Calculated properties

Crystal & Symmetry & Functional & Result \\
\hline
BaSr7Ti8O24 & Pm-3m & r²SCAN & r2SCAN work of adhesion to Pd(001) 1.41 J m-2; wetting ratio with the palladium (001) surface calculated using the r²SCAN meta-GGA 0.40 \\
La2ZrO5 & Pnma & r²SCAN & r2SCAN work of adhesion to Pd(001) 0.85 J m-2 \\
monoclinic AlNbO$_4$ & - & r²SCAN & r2SCAN work of adhesion to Pd(001) 0.69 J m-2; specific interfacial energy in contact with palladium (001) using the r2SCAN functional 1.94 J m-2; wetting ratio with the palladium (001) surface calculated using the r²SCAN meta-GGA 0.20 \\
La$_2$TiO$_5$ (lanthanum titanium oxide) & No. 62 & r²SCAN & r2SCAN work of adhesion to Pd(001) 0.83 J m-2; specific interfacial energy in contact with palladium (001) using the r2SCAN functional 1.58 J m-2; wetting ratio with the palladium (001) surface calculated using the r²SCAN meta-GGA 0.24 \\